bare Ir(111), C atom (bonded to 3 H and O) of intact adsorbed SiMe3(OMe), coverage 0.98 per nm² by RPBE ΔSCF on r²SCAN+rVV10 geometries (remark: its lab check passed, but had no case like this) -> C 1s binding energy (referenced to the Fermi level, calibrated to one measured line) 285.58 eV
amorphous In-Ga-Zn oxide (In:Ga:Zn = 2:1:1), O atom (bonded to 2 In and 2 Zn; 3.90 Å from the defect) at an O vacancy holding two H (charge 0; as two H on metals; the missing O was bonded to 1 In, 1 Ga and 1 Zn; nearest metals Zn at 1.5 Å, Ga at 2.0 Å, In at 2.2 Å, Ga at 2.8 Å and Zn at 3.7 Å) by LAK on r²SCAN geometries (remark: such values missed their lab check; a learned potential made the glass; the sign means little, as η is near 1) -> ¹⁷O C_Q -1.81 MHz
RhAl in Pm3̄m, no. 221, substitutional Si on the Al site by r²SCAN -> ΔV_rel, 216-site supercell -1.2 Å3, d_min(defect–Rh) 2.53 Å, Bader charge of the Si defect atom 0.71 e
HBr adsorbate on hexagonal La₂O₃(0001) bearing 10.0 OH per nm² from hydroxylation, coverage 0.83 per nm², reacted: split into Br (on La) and H (on O), 1 Br-H bond opened by HSE06-D3//r²SCAN+rVV10 (remark: not checked against measurements; one of several forms of this termination; the surface is metastable, as it has a lower form; other products may be lower) -> energy of reactive adsorption from the gas phase, negative for exothermic adsorption -2.53 eV
monoclinic (P21/c) ZrO2 with Sn on 18.8% of the cation sites, stress-free, one quasi-random Zr26Sn6O64 cell by r²SCAN+rVV10 -> mean Born effective charge on Sn atoms 4.52 e, mean Born effective charge on Zr atoms 5.27 e, mean Born effective charge on O atoms -2.56 e
a free-standing (101) film of 5 cation layers cut from tetragonal (P42/nmc) Hf0.5Zr0.5O2, indexed on a 3.6 × 3.6 × 5.2 Å cell, Hf and Zr in alternate planes, at -1.5% biaxial strain, bare by one-shot HSE06 on r²SCAN+rVV10 orbitals and geometries (remark: not checked against measurements) -> surface formation energy (mean of both faces, relative to the equally strained crystal) 1.08 J m-2, energy relative to the unstrained bulk monoclinic (P21/c) phase 425.5 meV per cation, energy of the equally strained parent crystal relative to the unstrained bulk monoclinic (P21/c) phase 131.7 meV per cation
the reaction SiH2OC(CF3)(CHC(CF3)(O))* → hfac* + SiH2* on Rh(111), hfac: hexafluoroacetylacetonate by harmonic transition-state theory on RPBE//rev-vdW-DF2 (remark: a bond is so stretched that an adsorbate may be little more than its pieces; only an estimate, as no saddle converged; a reactant or product has no intact minimum) -> 300 °C reverse rate constant per site at unit coverages, log10(k/s⁻¹) 2.7
amorphous SiO2 with 4.1 Si-CH3 per nm², butanethiol adsorbed, 1.45 nm² cell by optB88-vdW//r²SCAN+rVV10 (remark: not checked against measurements; one patch of a glass that a learned potential made; the slab may have a lower form) -> energy of molecular adsorption, with negative values meaning bound -0.81 eV
CH2CHC adsorbed on Si-terminated ZrSi2(021) (axes c < a < b) by rev-vdW-DF2 (remark: this method missed its lab check) -> energy of formation from CH₄(g) and H₂(g) 2.83 eV
O-precovered Ru(0001) (0.25 ML, hcp sites, 2×2), Si atom (in Cl2Si; bonded to 2 Cl, and to O and Ru of the surface) of reacted SiCl4 (split into Cl2Si (on O and Ru) and 2 × Cl (on Ru)), adsorbed at an areal density of 0.99/nm² by r²SCAN+rVV10 (remark: other products may be lower) -> shortest Si–Cl bond length 2.04 Å, longest Si–Cl bond length 2.21 Å, r(Si_ads–O_surf) 1.65 Å, r(Si_ads–Ru_surf) 2.32 Å, vertical distance above the highest heavy atom of the adsorbate-free surface 0.9 Å
unsupported (011̄2) slab of corundum-type α-Al₂O₃ (space group R3̄c) containing 8 cation layers, indexed with a = 4.8 Å, b = 4.8 Å, c = 13.0 Å, coverage of 2 H₂O per 24 Å² on each surface by r²SCAN+rVV10 (remark: this method missed its lab check) -> surface formation energy (mean of both faces, relative to the crystal and free H2O at 0 K) -0.27 J m-2, ΔE per adsorbed H₂O with respect to the clean film (negative when adsorption is favored) -1.861 eV
polar orthorhombic (Pca21) Hf₀.₅Zr₀.₅O₂ with Nb on 6.25% of the cation sites and N on 3.12% of the anion sites, cell and ions relaxed to zero stress, single Hf₁₅Zr₁₅Nb₂O₆₂N₂ SQS cell by r²SCAN (remark: not checked against measurements) -> ⟨ε_∞⟩ 5.08
amorphous HfO₂ with 6.7 OH/nm², reaction Hf(NEtMe)4 → HfC12H32N4(H)* (in which the surface's O-H bond parts, with what it took from the surface in brackets; Hf(NEtMe)4 = tetrakis(ethylmethylamido)hafnium) at a full inhibitor layer of acetic acid (bound by AcOH + OH* → C2H3O2* + H2O; 6.7 per nm²), less one molecule per cell,, in-plane cell area 1.19 nm², pressure of the gas 10 Pa by transition-state theory on rev-vdW-DF2//r²SCAN+rVV10 (remark: not checked against measurements; crowded by its periodic images; one patch of a glass that a learned potential made; the product can fall back, so it assumes a further step that takes 1 s; with estimated vibrations) -> log10 of net reaction events per site per second at 150 °C, disregarding competing reactions -10.3, log10 of net reaction events per site per second at 250 °C, disregarding competing reactions -9.6, log10 of net reaction events per site per second at 350 °C, disregarding competing reactions -9.8
the reaction SiCl3N(CH3)2* → SiCl2N(CH3)2* + Cl* on Si-terminated NbSi2(10-12) by RPBE//rev-vdW-DF2 -> transition-state energy referenced to the vapour-phase reactant 1.30 eV
β-Si3N4 in P63/m, Ti on Si's site next to interstitial H, charge -2, spin 1/2, about Cs symmetry, nucleus: N with 2 Si at 1.62 to 1.67 Å and 1 Ti at 1.98 Å, 1.98 Å from the atom with the most spin, mean of 2 alike by PBEsol on HSE06 geometries -> ¹⁴N isotropic hyperfine coupling constant -2.90 MHz, axial part b of the ¹⁴N hyperfine interaction (A∥ = a_iso + 2b) 1.43 MHz, C_Q(¹⁴N) 1.03 MHz, N↑ − N↓ in the atom's Voronoi cell 0.038 electrons
Al₃O₃N with an amorphous structure, reaction Al-N + H2O → Al-OH + H-N of one molecule with one Al-N bond, at a representative 1.78 Å Al–N bond, with the attacked Al coordinated by 2 O and 2 N, and the leaving N by 4 Al at 94°, 110° and 116° to that bond by r²SCAN+rVV10 (remark: this method missed its lab check on reaction energies; a learned potential made the glass; other bonds change too; the search is unsure in glasses with a metal; the attacked bond doesn't fully break) -> reaction free energy (25 °C, 1 bar of each gas) 1.23 eV, reaction free energy (400 °C, 1 bar of each gas) 1.90 eV, reaction free energy (900 °C, 1 bar of each gas) 2.75 eV